First-principles data

clean (-111)-oriented monoclinic ZrO2 surface, surface Zr atom (bonded to 6 O, and to N of the adsorbate; 1.3 Å below the adsorbate-free surface's top heavy atom) beside intact adsorbed pyridine, coverage 0.75 per nm² | r2SCAN+rVV10 | minimum bond distance r_min(Zr–O) 2.08 angstrom | distance from Zr to its farthest bonded O neighbor 2.23 angstrom | bond length between surface Zr and adsorbate N 2.41 angstrom